{"compound": "monoclinic potassium actinium indium sulfide K3Ac2InS6", "space_group": "C2/m", "method": "r²SCAN+rVV10", "calculated minimum direct band gap with spin-orbit coupling [eV]": 2.34}
{"compound": "tetragonal Cs2HgCl2F2", "space_group": "I4/mmm", "method": "r²SCAN+rVV10", "calculated minimum direct band gap with spin-orbit coupling [eV]": 3.70}